Computed values

crystal & symmetry & system & functional & remark & top optical phonon [cm⁻¹] \\
\hline
TaCoIr2 & I-4m2 & - & MACE-MPA-0 (machine-learned potential) & without LO-TO splitting & 169 \\
Hf2S & P6_3/mmc & +1.5% biaxial strain in the (0001) plane, other dimensions held & MACE-MPA-0 (machine-learned potential) & without LO-TO splitting & 273 \\
ordered AlP0.625Sb0.375 & Pm & +2.25% biaxial strain in the (010) plane, other dimensions held & r2SCAN & without LO-TO splitting & 426 \\
CdCu2GeSSe3 & Cm & at 2 GPa & r2SCAN & without LO-TO splitting & 353 \\
NbLiS3 & Amm2 & - & PBEsol & without LO-TO splitting & 442 \\
Sc3InN4 & I4/mmm & at 4.5 GPa & r2SCAN & without LO-TO splitting & 545 \\
ThTeF2 & Pmmn & - & r2SCAN & without LO-TO splitting & 385 \\
Rh2Re & Cmcm & +1% biaxial strain in the (010) plane & r2SCAN & without LO-TO splitting & 245 \\